Calculated properties

β-CSi
functional: PBEsol
relative total energy (R3m phase taken as zero): 0.89 meV per atom